We ran rev-vdW-DF2 on the reaction Si2H6* → 2 SiH3* on Co/Si-terminated CoSi(100) precovered with 0.6 iPr-dad per nm² (1.56 nm² cell, iPr-dad: 1,4-diisopropyl-1,4-diazabutadiene) (remark: this method missed its lab check on clean surfaces' barriers) and found that its E$_{a}$ of the reverse step, with the products adsorbed apart as the reference is 1.21 eV and its energy of the activated complex relative to the reactant in the gas phase is -1.67 eV.

When CH$_{3}$CH$_{2}$CH$_{2}$_ads → CH$_{3}$CH$_{2}$CH_ads + H_ads on silicon-terminated Mo$_{5}$Si$_{3}$(110) is calculated with rev-vdW-DF2 (remark: the barrier may be too low, as DFT didn't follow the whole path), the carbon-hydrogen distance in the activated complex (bond being broken) is 1.91 Å, the magnitude of the TS imaginary frequency with the slab atoms held fixed is 688 cm-1, the net Bader charge of the adsorbate at the transition state is -0.68 e and the change in forward activation energy on including zero-point energy is -0.14 eV.

When the W_Si point defect near the interface of SiO$_{2}$ on Si$_{3}$N$_{4}$ (1.2 Å into the amorphous SiO2 from interface 2, at a site bonded to 1 N + 3 O, Fermi level at the VBM of amorphous Si3N4, against bcc W and Si) is calculated with DFT (r2SCAN) (remark: one site in one model; includes a wider rearrangement of the stack; not checked against measurements), the formation energy of the -1 charge state is 7.12 eV.

When a Ga atom (bonded to 4 O at 1.83 to 1.92 Å) in amorphous mixed oxide of indium, gallium and zinc in the atomic proportions 3:2:1 (defect-free, quenched sample 5) is calculated with LAK on r2SCAN geometries (remark: such values missed their lab check; a learned potential made the glass), the C_Q(⁷¹Ga) is 16.5 MHz.

When a Ga atom (bonded to 4 O; 2.96 Å from the defect) at an O vacancy (charge +2; the missing O was bonded to 3 Ga; nearest metals Ga at 1.9 Å, Ga at 2.2 Å, Ga at 2.9 Å, Ga at 3.0 Å and Ga at 3.2 Å) in am-Ga$_{2}$O$_{3}$ is calculated with DFT (r2SCAN) (remark: such values missed their lab check; a learned potential made the glass; includes a lasting rearrangement of the glass), the C_Q(⁷¹Ga) is 19.0 MHz and the electric field gradient asymmetry parameter is 0.09.

When a substitutional technetium impurity at the indium site in bixbyite In$_{2}$O$_{3}$ (on the In site with 6 O neighbours at a mean 2.19 Å, net spin 2 μB at charge +2 and 3 μB at charge +1, in a metastable form at charge +1) is calculated with DD-r2SCAN (remark: the host also self-traps holes; such values missed their lab check), the photoluminescence linewidth at 0 K for recombination of a valence-band hole with the defect in charge state +1 is 0.49 eV.

When an O atom (neighbours Ga at 2.02 Å (which has 5 O), In at 2.11 Å (4 O), In at 2.14 Å (5 O); 2.54 Å from the defect) at an O vacancy (charge 0; the missing O was bonded to 2 In and 2 Ga; nearest metals Ga at 1.6 Å, In at 2.0 Å, In at 2.2 Å, Ga at 2.2 Å and Zn at 3.5 Å) in amorphous In-Ga-Zn oxide (In:Ga:Zn = 2:3:1) is calculated with DFT (r2SCAN) (remark: not checked against measurements; a learned potential made the glass; with the core hole its sign may differ), the initial-state chemical shift of the O 1s binding energy from its mean in the defect-free film is 0.15 eV and the initial-state O 1s core-level binding energy shift relative to the same atom in the defect-free structure is 0.34 eV.

We ran a mean-field microkinetic model on rev-vdW-DF2 (worse than guessing on published processes) on thermal ALD of NiSi on Ni/Si-terminated NiSi(111) from Ni(iPr-amd)2, then SiH$_{3}$CH$_{3}$ (doses: 10 Pa for 2 s then 100 Pa for 10 s, with 5 s purges, iPr-amd: N,N'-diisopropylacetamidinate) (remark: this model missed its lab check; growth from the precursor alone may be false; the precursor already loosens a ligand as it lands; the model has no sink for the precursor's carbon, so any that stays limits growth; no growth of NiSi, with solid C favoured; that may be false, as this functional puts deposition too far uphill) and found that its net growth per cycle (GPC) of Si at 200 °C is 0.00 atoms/nm².

We ran DFT (r2SCAN) on Ti$_{5}$Si$_{3}$ [P6$_{3}$/mcm, #193] (Mn5Si3-type structure, in shear on (01-10) along [2-1-10], other stresses relaxed) (remark: run without spin, though a magnetic state lies lower at the highest stress) and found that its shear-induced dilatation at 1.4% shear strain is 0.0 %, its shear-induced dilatation at 3.5% shear strain is 0.1 %, its shear-induced dilatation at 7% shear strain is 0.2 %, its shear-induced dilatation at 10.5% shear strain is 0.5 %, its shear-induced dilatation at 14% shear strain is 0.8 % and its shear-induced dilatation at 17.5% shear strain is 1.3 %.

We ran LDA on r2SCAN+rVV10 geometries on a ferroelectric o-phase (Pca21) Hf$_{0.5}$Zr$_{0.5}$O$_{2}$ (001) layer between two grounded Mo (110) contacts (10 cation planes thick, ordered alloy, bcc Mo strained to fit the film, abrupt single-domain model, polarization counted from cubic fluorite) (remark: the same calculation in r2SCAN+rVV10 missed its lab check; includes any change in the interface's bonding) and found that its change in electron Schottky barrier height on polarization reversal (P away from minus toward the electrode) is 0.11 eV.

When the surface reaction Al(CH$_{3}$)Cl* → Al(CH$_{3}$)* + Cl* over η2-CuAl(001) (Al/Cu termination, b < c < a setting) is calculated with r2SCAN+rVV10//rev-vdW-DF2 (remark: the same calculation in rev-vdW-DF2 missed its lab check), the transition-state energy relative to the adsorbed reactant is 0.64 eV.

We ran PBEsol ΔSCF on r2SCAN+rVV10 geometries on a surface Ti atom (bonded to 5 N, and to O of the adsorbate; 1.1 Å below the adsorbate-free surface's top heavy atom; one of 3 alike) beside reacted CO2 (turned into CHNO2 (with NH from the slab, on Ti)) on TiN(111) with a complete NH monolayer at the would-be N positions (coverage 1.08 per nm²) (remark: its lab check passed, but had no case like this; an idealized termination; other products may be lower) and found that its binding energy offset of the titanium 2p3/2 photoemission peak from the substrate's own peak is 0.07 eV.

When B on C's site next to Be on Si's site in 4H-SiC [P63mc] (4H polytype, charge -1, on the C site with 4 Si at 1.89 Å and the Si site with 4 C at 1.89 to 1.90 Å) is calculated with DFT (r2SCAN) (remark: such values missed their lab check), the initial-state C 1s core-level binding energy shift relative to the pristine crystal, averaged over 2 atoms at 2.3 Å from the defect center (lower value of 2 inequivalent site types at that distance) is -0.96 eV, the initial-state ΔE$_{B}$(C 1s) w.r.t. perfect crystal (one atom at r = 2.3 Å from defect center, higher-valued of 2 site types at this r) is -0.89 eV, the initial-state C 1s core-level binding energy shift relative to the pristine crystal, averaged over 2 atoms at 4.0 Å from the defect center (lower value of 2 inequivalent site types at that distance) is -0.18 eV and the initial-state ΔE$_{B}$(C 1s) w.r.t. perfect crystal (one atom at r = 4.0 Å from defect center, higher-valued of 2 site types at this r) is -0.12 eV.

When gaseous Hf(CF3)(NMe2)2 (name: bis(dimethylamido)(trifluoromethyl)hafnium) is calculated with ωB97M-V//ωB97X-D3(BJ) (remark: not checked against measurements), the adiabatic ionization energy (rearranged cation) is 4.11 eV.

We ran harmonic transition-state theory on RPBE//rev-vdW-DF2 on Si$_{3}$H$_{8}$(ads) → SiH$_{3}$SiHSiH$_{3}$(ads) + H(ads) on NbSi$_{2}$(10$\bar{1}$2) (Si termination, Cl precoverage 9.1 nm⁻²) (1.53 nm² cell) (remark: the surface itself rearranges; the layer rearranges into a lower form than its reference; the layer rearranges into a higher form than its reference, and a lower one may exist; the layer has a lower arrangement that the search missed; the barrier may be too high, as the path starts above the reactants' lowest state; the search may have missed a lower arrangement of the layer; may include a further rebuilding of the surface) and found that its log10 k$_{b}$ (s⁻¹ per site, unit coverages) at 300 °C is -4.1.

We ran RPBE//rev-vdW-DF2 on Al(C$_{2}$H$_{5}$)$_{3}$* dissociating to Al(C$_{2}$H$_{5}$)$_{2}$* + C$_{2}$H$_{5}$* on Al/Ni-terminated NiAl(110) carrying 1.2 preadsorbed iPr-dad per square nanometre (1.64 nm² cell, iPr-dad: 1,4-diisopropyl-1,4-diazabutadiene) (remark: no saddle, and the path may rise further) and found that its apparent activation energy along the proposed path, relative to the reactant in the gas phase is 1.14 eV.

We ran PBEsol ΔSCF on r2SCAN+rVV10 geometries on a Ru atom (bonded to 10 C) of intact adsorbed Ru(EtCp)2 on monoclinic HfO$_{2}$ with a fluorinated (001) face carrying bridging fluorine at an areal density of 7.6 nm⁻² (coverage 0.95 per nm²) (remark: not checked against measurements; one of several forms of this termination; the surface is metastable, as it has a lower form; less sure for a transition metal in a compound) and found that its core-level Ru 3d5/2 binding-energy shift (relative to Ru bonded to 10 C in gaseous Ru(EtCp)2) is -0.01 eV.

When a rutile TiO$_{2}$ supercell (16 formula units) with 3 Sb and 1 Li substituting for Ti atoms (lowest arrangement found, stress-free, space group C2) is calculated with r2SCAN+rVV10 (remark: not checked against measurements; the rutile cell can't hold a distortion that may lower it), the ⟨Ti–X⟩ bond length is 1.948 Å, the minimum bond length around Ti is 1.813 Å, the effective number of nearest neighbors around Ti is 5.7, the maximum Ti displacement from the ideal position is 0.14 Å, the ⟨Sb–X⟩ bond length is 1.980 Å and the minimum bond length around Sb is 1.937 Å.

We ran LAK on r2SCAN geometries on an O atom (bonded to 4 Zn at 1.93 to 1.99 Å) in amorphous In-Zn oxide (In:Zn = 1:3) (defect-free, quenched sample 6) (remark: such values missed their lab check; a learned potential made the glass) and found that its ¹⁷O NMR quadrupolar coupling parameter C_Q is -1.59 MHz.

When the reaction PtO(cod)* → PtO* + cod* on Pt(111) (cod: 1,5-cyclooctadiene) is calculated with optB88-vdW//rev-vdW-DF2 (remark: the same calculation in rev-vdW-DF2 missed its lab check; a much lower path may exist; DFT didn't follow the whole path), the transition-state energy relative to the adsorbed reactant is 1.77 eV.

When the reaction Ir(cod)(Cp)* → Ir(cod)* + (Cp)* on Ir(211) (cod: 1,5-cyclooctadiene) is calculated with harmonic transition-state theory on optB88-vdW//rev-vdW-DF2 (remark: the same calculation in rev-vdW-DF2 missed its lab check on barriers; an adsorbate's ring lies on the surface, and has nearly left its metal; the path may rise further; only an estimate, as no saddle converged), the log10(k$_{f}$/s⁻¹) at 200 °C is -1.6, the log10(k$_{f}$/s⁻¹) at 300 °C is 0.9 and the log10(k$_{f}$/s⁻¹) at 400 °C is 2.6.

We ran rev-vdW-DF2 on a 5-layer stack of InSe in AbbA BccB AbbA CaaC AbbA stacking (sites lettered from the bottom, anions in capitals) (remark: not checked against measurements; sensitive to the choice of valence shells) and found that its interlayer gap d between layers 1 and 2 from the bottom, measured between facing atomic planes is 3.010 Å, its interlayer gap d between layers 2 and 3 from the bottom, measured between facing atomic planes is 3.007 Å, its interlayer gap d between layers 3 and 4 from the bottom, measured between facing atomic planes is 3.008 Å and its interlayer gap d between layers 4 and 5 from the bottom, measured between facing atomic planes is 3.012 Å.

We ran DFT-PBEsol on an oxygen monovacancy paired with a substitutional carbon impurity at the oxygen site in wurtzite BeO [P6$_{3}$mc, #186] (in the lowest form on its migration path) (remark: a rival form or path lies close; not checked against measurements) and found that its defect relaxation volume in charge state -2 at E$_{F}$ = E$_{VBM}$ is 7.1 Å³ and its charge-state -2 relaxation volume, Fermi level pinned to the conduction band edge is -8.3 Å³.

We ran hybrid DFT (HSE06) on polar orthorhombic (Pca21) ZrO2 with Pr on 12.5% of the cation sites and compensating vacancies on 3.12% of the O sites (stress-free, one quasi-random Zr28Pr4O62 cell, single domain, axis 1 the long one and 3 along the polarization as counted from fluorite) (remark: not checked against measurements; the polar phase is strongly distorted) and found that its elastic stiffness constant C$_{44}$ is 68 GPa, its elastic stiffness constant C$_{55}$ is 53 GPa and its elastic stiffness constant C$_{66}$ is 74 GPa.